ordered In0.5GaAl0.5O3 in No. 146, -1% biaxial strain in the (0001) plane
functional: WC
remark: doubtful
hole mass (harmonic mean over directions): 1.447 m_e

ordered ZnSn0.5Ge0.5O3 in No. 12, -2% uniaxial strain along [001]
functional: DFT-PBEsol
remark: doubtful
hole mass (harmonic mean over directions): 1.440 m_e

ordered Li4Si0.5Ge0.5O4 in No. 38, +1% uniaxial strain along [010], other dimensions held
functional: PBE+D3
hole mass (harmonic mean over directions): 2.829 m_e

ordered AlP0.25As0.25Sb0.5 in No. 160
functional: PBE+D3(BJ)
hole mass (harmonic mean over directions): 0.248 m_e

Y2O3 (yttria) in No. 167
functional: DFT-PBEsol
remark: doubtful
hole mass (harmonic mean over directions): 1.758 m_e

Cu2ScGaO4 in No. 164
functional: WC
remark: doubtful
hole mass (harmonic mean over directions): 1.248 m_e

tetragonal zirconium dioxide, +1% uniaxial strain along [001]
functional: PW91
remark: doubtful
hole mass (harmonic mean over directions): 1.249 m_e

Ga5AlN6 in P31m, -1% uniaxial strain along [11-20]
functional: DFT (LDA)
hole mass (harmonic mean over directions): 0.477 m_e

alpha-PbO2-type titanium dioxide
functional: DFT-PBEsol
hole mass (harmonic mean over directions): 1.478 m_e
measured: TiO2 (anatase, I41/amd): hole mass = 0.8 m_e (298 K)

LaTa3O9 in No. 12, +1% uniaxial strain along [010]
functional: DFT-PBEsol
remark: doubtful
hole mass (harmonic mean over directions): 1.625 m_e

ScAlO3 in C2/m, +3% biaxial strain in the (001) plane
functional: DFT (LDA)
hole mass (harmonic mean over directions): 2.157 m_e

NaBr (sodium bromide) in No. 221
functional: DFT-r2SCAN
hole mass (harmonic mean over directions): 0.995 m_e

In4GaAlP6 in Cm, +1.5% uniaxial strain along [100]
functional: DFT-PBEsol
hole mass (harmonic mean over directions): 0.168 m_e
energy relative to the unstrained cell: 1.107 meV/atom
uniaxial stress, positive in tension: 1.076 GPa

LaTaO4 (lanthanum tantalate) in No. 36, +1.5% biaxial strain in the (001) plane, other dimensions held
functional: DFT (LDA)
remark: doubtful
hole mass (harmonic mean over directions): 2.188 m_e

Ba2OTe in No. 156
functional: PBEsol+D3
remark: doubtful
hole mass (harmonic mean over directions): 0.999 m_e

W4SeS7 in Cm, -2.4% biaxial strain in the (100) plane
functional: DFT-PBE
hole mass (harmonic mean over directions): 0.759 m_e

YSc2InN4 in No. 66
functional: PW91
hole mass (harmonic mean over directions): 0.363 m_e

BaSrZr2O6 in Imm2, at 4 GPa
functional: DFT-PBEsol
remark: doubtful
hole mass (harmonic mean over directions): 2.508 m_e

Na2H2SbCl in No. 6, at 3 GPa
functional: DFT-PBE
remark: doubtful
hole mass (harmonic mean over directions): 0.756 m_e

zincblende cadmium telluride in No. 216
functional: DFT (LDA)
hole mass (harmonic mean over directions): 0.126 m_e
shear modulus (Hill average): 15.32 GPa
Young's modulus (Hill average): 41.39 GPa
elastic constant C11: 58.46 GPa
elastic constant C12: 40.05 GPa
measured: hole mass = 0.63 m_e, shear modulus = 14.2 GPa, Young's modulus = 38.4 GPa, C11 = 52.5 GPa, C12 = 36.81 GPa (zincblende, 298 K)

NaBe2BO3F2 in No. 155
functional: DFT-PBE
remark: doubtful
hole mass (harmonic mean over directions): 2.440 m_e

YAl3N4 in C2/m
functional: DFT-PBEsol
hole mass (harmonic mean over directions): 0.635 m_e

Zn3GeSSe2Te in No. 6
functional: DFT-PBE
hole mass (harmonic mean over directions): 0.558 m_e

SnHf2SiO8 in Imm2
functional: DFT-PBEsol
hole mass (harmonic mean over directions): 1.668 m_e